α-cristobalite SiO2(101) surface with 4.9 single silanol groups/nm², reaction O-SnI3* + H2O → O-SnI2(OH)* + HI (co-reactant's ligand exchange; following O-H* + SnI4 → O-SnI3* + HI; the grafted Sn is bonded to one O of the surface), 1.63 nm² supercell; transition-state theory on RPBE//r2SCAN+rVV10 (remark: r2SCAN+rVV10 missed its lab check on barriers; the saddle may be that of another motion); log10 of the rate of crossing the barrier in s⁻¹ (from the gas at 1 Torr, per free site, 100 °C) -10.9; log10 of the rate of crossing the barrier in s⁻¹ (from the gas at 1 Torr, per free site, 200 °C) -8.5; log10 of the rate of crossing the barrier in s⁻¹ (from the gas at 1 Torr, per free site, 300 °C) -7.0; log10 of the rate of crossing the barrier in s⁻¹ (from the gas at 1 Torr, per free site, 400 °C) -5.9
4H-SiC in P6_3mc, Be_Si-F_i complex, most stable geometry for each charge state; DD-r2SCAN (remark: not checked against measurements); relaxation volume (charge 0) 8.9 Å³; slope of the formation energy with tensile biaxial strain in the (001) plane (charge 0) -128 meV/%; slope of the formation energy with tensile strain under uniaxial stress along [100] (charge 0, minimum over orientations) -70 meV/%; slope of the formation energy with tensile strain under uniaxial stress along [100] (charge 0, maximum over orientations) -13 meV/%
interstitial O near the interface of amorphous HfO2 on amorphous Al2O3, 1.9 Å into the amorphous Al2O3 from interface 1, bonded to 1 Al + 2 Hf at charge +2, bonded to 2 Al + 1 Hf at charge -2; hybrid DFT (HSE06) (remark: one site in one model; the defect moves or rebonds away from this site; not converged with the cell's size; its depth differs with its charge; this method missed its lab check; includes rebonding); mass-weighted displacement ΔQ between the charge states (0/-2) 18.9 amu^½ Å
Mo2N in I4_1/amd, free-standing 0.48 nm diameter [110] nanowire, 9 atoms per unit cell, composition Mo6N3; DFT (r2SCAN); share of the bulk's bonds lost in the ideal cut (bonds of up to 2.51 Å) 39 %; share of undercoordinated atoms in the ideal cut 89 %
clean Ru(0001), band of the Si-F stretch of F bonded to Si (the higher in wavenumber of 2 such; one mode per cell) at the reacting site before the step F* + SiF3* → SiF4 (earlier: SiF4 dissociates at its bond to F), cell area 1.0 nm²; r2SCAN+rVV10 (remark: not checked against measurements); infrared intensity (per cell, field normal to the surface) 76 km/mol
cubic BN (F-43m) with Sn on 6.25% of the B sites (5.3×10²¹ cm⁻³), periodic array of neutral dopants, at the undoped r2SCAN lattice, no spin-orbit coupling; TASK on r2SCAN geometries (remark: not checked against measurements); Fermi level above the conduction band edge (undoped host with as many electrons in rigid bands) 1.193 eV; density of states at the Fermi level (undoped host with as many electrons in rigid bands) 7.5e+21 per eV per cm³
SF6 adsorbed on Si(111), with one Cl on each top Si atom, coverage 0.87 per nm², intact; r2SCAN+rVV10 in VASP (remark: not checked against measurements); adsorption energy (negative if bound) -0.19 eV
CH3C(CH2)CH3 adsorbed on Al-terminated θ-CuAl2(001) precovered with 8.2 N per nm², 1.46 nm² cell; r2SCAN+rVV10//rev-vdW-DF2 (remark: the same calculation in rev-vdW-DF2 missed its lab check on clean surfaces; the surface itself rearranges; the layer rearranges into a higher form than its reference, and a lower one may exist; the layer has a lower arrangement that the search missed; the search may have missed a lower arrangement of the layer; may include a further rebuilding of the surface); adsorption energy (negative if bound) -1.69 eV; change in adsorption energy from the clean surface (positive if weaker) -0.54 eV
HF attack on Si(OH)3-OH in water with cleavage of the Si-O bond, 4 additional explicit water molecules, 1 M etchant, associative mechanism; PBE0-D3(BJ)/SMD//B3LYP-D4 (remark: this method missed its lab check); Gibbs energy of the reactant complex relative to the separated reactants (25 °C) 13.6 kJ/mol; Gibbs energy of the first transition state relative to the separated reactants (Si-F forms, 25 °C) 60.1 kJ/mol; Gibbs energy of the first intermediate relative to the separated reactants (adduct, 25 °C) 33.8 kJ/mol; Gibbs energy of the second intermediate relative to the separated reactants (adduct, 25 °C) 22.0 kJ/mol; Gibbs energy of the third transition state relative to the separated reactants (Si-O breaks, 25 °C) 31.2 kJ/mol; Gibbs energy of the product complex relative to the separated reactants (25 °C) -6.4 kJ/mol
In-Ga-Zn oxide (amorphous, 1:1:2 metal atomic ratio), O atom (of those within 4 Å) whose 1s level changes most at an O vacancy (charge 0); r2SCAN with half a core hole (remark: such values missed their lab check; a learned potential made the glass; some sites may ionize in a larger cell; some sites aren't minima in HSE06; some sites include a lasting rearrangement of the glass); shift of the onset of the O K-edge absorption (relative to the same atom without the defect, mean over 32 sites) -0.22 eV; shift of the onset of the O K-edge absorption (relative to the same atom without the defect, lowest of 32 sites) -0.91 eV; shift of the onset of the O K-edge absorption (relative to the same atom without the defect, highest of 32 sites) 0.67 eV; scatter (1σ) of the shift of the onset of the O K-edge absorption (over 32 sites) 0.40 eV; shift of the onset of the O K-edge absorption (relative to the same atom without the defect, mean over the 4 sites where it's bonded to 2 Ga and 1 Zn) -0.25 eV; shift of the onset of the O K-edge absorption (relative to the same atom without the defect, mean over the 3 sites where it's bonded to 1 Ga and 3 Zn) -0.23 eV
beta-Si3N4, C_Si-Ti_Si complex, charge +1, spin 1/2, about C1 symmetry, nucleus: Ti with 4 N at 1.85 to 1.97 Å, part of the defect, 3.33 Å from the atom with the most spin; DD-PBE0 on HSE06 geometries (remark: not checked against measurements); quadrupole coupling eQVzz/h of ⁴⁷Ti 40.8 MHz
monoclinic ZrO2 in P21/c, Nb on Zr's site next to Sc on Zr's site, charge 0; DFT (r2SCAN) (remark: such values missed their lab check, which had only other elements); initial-state Zr 3d binding-energy shift from the perfect crystal (one atom 3.2 Å from the defect's centre) 0.08 eV